cubic Ho3SnN (space group Pm-3m, cubic) was studied in r2SCAN+rVV10, where its formation energy equals -1.3 eV per atom.